First-principles data

According to r²SCAN, Ba<sub>6</sub>O<sub>3</sub>NF<sub>2</sub> in #12 has an abs. cross section per particle volume (small sphere in water, 400–700 nm) of 5.9 μm²/μm³ and an abs. cross section per particle volume (small sphere in water, 700–1350 nm) of 24 μm²/μm³.
According to r²SCAN, La<sub>2</sub>Rh<sub>4</sub>InGe<sub>3</sub> in #115 has an abs. cross section per particle volume (small sphere in water, 400–700 nm) of 18 μm²/μm³ and an abs. cross section per particle volume (small sphere in water, 700–1350 nm) of 6.3 μm²/μm³.
At the r²SCAN level, CaZrPd<sub>2</sub> in #123 shows an abs. cross section per particle volume (small sphere in water, 400–700 nm) of 28 μm²/μm³ and an abs. cross section per particle volume (small sphere in water, 700–1350 nm) of 5.4 μm²/μm³.
According to r²SCAN, Pd<sub>8</sub>Au<sub>2</sub>Sn in #12 has an abs. cross section per particle volume (small sphere in water, 400–700 nm) of 19 μm²/μm³ and an abs. cross section per particle volume (small sphere in water, 700–1350 nm) of 4.2 μm²/μm³.
At the r²SCAN level, Sr<sub>3</sub>Ni<sub>3</sub>Zn in #63 shows an abs. cross section per particle volume (small sphere in water, 400–700 nm) of 21 μm²/μm³ and an abs. cross section per particle volume (small sphere in water, 700–1350 nm) of 7.1 μm²/μm³.
According to r²SCAN, La<sub>2</sub>Mg<sub>4</sub>NiAu in #38 has an abs. cross section per particle volume (small sphere in water, 400–700 nm) of 18 μm²/μm³ and an abs. cross section per particle volume (small sphere in water, 700–1350 nm) of 5.0 μm²/μm³.
According to r²SCAN, Zr<sub>5</sub>Ge<sub>2</sub>As<sub>2</sub> in #64 has an abs. cross section per particle volume (small sphere in water, 400–700 nm) of 15 μm²/μm³ and an abs. cross section per particle volume (small sphere in water, 700–1350 nm) of 6.0 μm²/μm³.
At the r²SCAN level, Fe<sub>4</sub>Pt<sub>5</sub>Zn in #123 shows an abs. cross section per particle volume (small sphere in water, 400–700 nm) of 13 μm²/μm³ and an abs. cross section per particle volume (small sphere in water, 700–1350 nm) of 5.6 μm²/μm³.
At the r²SCAN level, MgZn<sub>2</sub>Ga<sub>7</sub> in #65 shows an abs. cross section per particle volume (small sphere in water, 400–700 nm) of 5.7 μm²/μm³ and an abs. cross section per particle volume (small sphere in water, 700–1350 nm) of 2.0 μm²/μm³.
At the r²SCAN level, MgAg2Zn in I-4m2 shows an abs. cross section per particle volume (small sphere in water, 400–700 nm) of 13 μm²/μm³ and an abs. cross section per particle volume (small sphere in water, 700–1350 nm) of 2.3 μm²/μm³.
According to r²SCAN, LaYCuAg in #99 has an abs. cross section per particle volume (small sphere in water, 400–700 nm) of 25 μm²/μm³ and an abs. cross section per particle volume (small sphere in water, 700–1350 nm) of 7.2 μm²/μm³.
At the r²SCAN level, TaFeRhZn in F-43m shows an abs. cross section per particle volume (small sphere in water, 400–700 nm) of 9.9 μm²/μm³ and an abs. cross section per particle volume (small sphere in water, 700–1350 nm) of 4.9 μm²/μm³.
At the r²SCAN level, Fe<sub>3</sub>Rh in #225 shows an abs. cross section per particle volume (small sphere in water, 400–700 nm) of 14 μm²/μm³ and an abs. cross section per particle volume (small sphere in water, 700–1350 nm) of 4.4 μm²/μm³.
According to r²SCAN, Hf<sub>3</sub>Zn<sub>2</sub> in #123 has an abs. cross section per particle volume (small sphere in water, 400–700 nm) of 13 μm²/μm³ and an abs. cross section per particle volume (small sphere in water, 700–1350 nm) of 4.8 μm²/μm³.
At the r²SCAN level, Ta2Ni9Zn in P4/mmm shows an abs. cross section per particle volume (small sphere in water, 400–700 nm) of 9.1 μm²/μm³ and an abs. cross section per particle volume (small sphere in water, 700–1350 nm) of 2.3 μm²/μm³.
According to r²SCAN, LaNi<sub>3</sub>As<sub>2</sub> in #12 has an abs. cross section per particle volume (small sphere in water, 400–700 nm) of 19 μm²/μm³ and an abs. cross section per particle volume (small sphere in water, 700–1350 nm) of 7.2 μm²/μm³.
At the r2SCAN+rVV10 level, Sr<sub>6</sub>RhPt in #38 shows an abs. cross section per particle volume (small sphere in water, 400–700 nm) of 36 μm²/μm³ and an abs. cross section per particle volume (small sphere in water, 700–1350 nm) of 8.1 μm²/μm³.
At the r2SCAN+rVV10 level, La<sub>3</sub>SnO in #12 shows an abs. cross section per particle volume (small sphere in water, 400–700 nm) of 21 μm²/μm³ and an abs. cross section per particle volume (small sphere in water, 700–1350 nm) of 7.4 μm²/μm³.
According to r²SCAN, Co<sub>2</sub>NiAl<sub>3</sub> in #123 has an abs. cross section per particle volume (small sphere in water, 400–700 nm) of 20 μm²/μm³ and an abs. cross section per particle volume (small sphere in water, 700–1350 nm) of 8.5 μm²/μm³.
According to r²SCAN, Au<sub>4</sub>Ga<sub>2</sub>Bi<sub>3</sub> in #12 has an abs. cross section per particle volume (small sphere in water, 400–700 nm) of 10 μm²/μm³ and an abs. cross section per particle volume (small sphere in water, 700–1350 nm) of 2.7 μm²/μm³.
According to r²SCAN, La<sub>3</sub>Ru<sub>4</sub>Ga<sub>4</sub> in #217 has an abs. cross section per particle volume (small sphere in water, 400–700 nm) of 14 μm²/μm³ and an abs. cross section per particle volume (small sphere in water, 700–1350 nm) of 6.0 μm²/μm³.
At the r²SCAN level, Ca<sub>3</sub>Cu<sub>3</sub>Ga in #12 shows an abs. cross section per particle volume (small sphere in water, 400–700 nm) of 31 μm²/μm³ and an abs. cross section per particle volume (small sphere in water, 700–1350 nm) of 5.1 μm²/μm³.
At the r²SCAN level, Ca2NiIr2 in Immm shows an abs. cross section per particle volume (small sphere in water, 400–700 nm) of 14 μm²/μm³ and an abs. cross section per particle volume (small sphere in water, 700–1350 nm) of 5.4 μm²/μm³.
At the r²SCAN level, ordered CaMg<sub>0.5</sub>Zn<sub>3.5</sub> in #115 shows an abs. cross section per particle volume (small sphere in water, 400–700 nm) of 24 μm²/μm³ and an abs. cross section per particle volume (small sphere in water, 700–1350 nm) of 2.8 μm²/μm³.